[HSE06+SOC] Al0.4375Ga0.5625N/In0.1875Al0.8125N grown on GaN(0001) (remark: the electron barrier from the first layer into the second missed its lab check): calculated energy gap of In0.1875Al0.8125N = 3.908 eV